Computed values

With rev-vdW-DF2, we obtain for the band of the O-H stretch of OH bonded to Si (one mode per cell) at the reacting site after the step (O)2Hf(NEtMe)2* + H2O → (O)2Hf(NEtMe)(OH)* + HNEtMe (earlier: Hf(NEtMe)4 binds at O-H and loses NEtMe as HNEtMe, then the grafted group loses NEtMe as HNEtMe to another O-H) on amorphous SiO<sub>2</sub> surface model (OH coverage = 4.1 nm⁻²) (1.5 nm² cell) (remark: not checked against measurements; one small patch, and a learned potential made the glass; the product may have lower forms) an infrared band strength per cell for out-of-plane polarisation of 24 km/mol.

Calculations on the band of the Ge-H stretch of GeH bonded to three Si (one mode per cell) at the reacting site after the step NH3(g) → NH2* + H* (at neighbouring atoms of two dimers in one row (bare Ge and bare Ge)) on (2×1) reconstruction of clean Si(001) (2.4 nm² cell) with DFT-PBEsol (remark: not checked against measurements; the product may have lower forms; rough, from few k-points) yield an integrated IR absorption intensity per cell, summed over both in-plane polarisations of 8.9 km/mol.